DFT results

1. YScMn3FeGe4 (Pmm2, #25), elements: Sc and Y: r2SCAN lowest Sc–Y antisite pair formation energy -0.03 eV